compound & case & method & remark & change in the barrier to electrons at the gate electrode (positive when the effective work function goes up) [eV] \\
\hline
H interstitial in a stack of amorphous ZrO$_{2}$ between two TiN(001) electrodes with 5.2 more O per nm² & at a depth of 2.7 Å into the electrode from interface 1, 8.6×10¹³ cm⁻² & r2SCAN & one site in one model; only its sign was checked against measurements & -0.04 \\